Computed values

NiThSe3 (space group Pnma) by DFT-r2SCAN => calculated energy gap 0.87 eV
AgMnO2 (space group C2/m) by DFT-PBE => volume per atom 12.9 Å³ per atom
Ca3MoAs3 (space group R-3) by DFT-r2SCAN => magnetic moment per atom 0.00 μB per atom
NaB2AsO6 (space group P1) by DFT-r2SCAN => calculated density 3.24 g/cm3, E_hull (compound itself excluded from the hull) 29 meV atom⁻¹, atomization energy per atom 5.42 eV atom⁻¹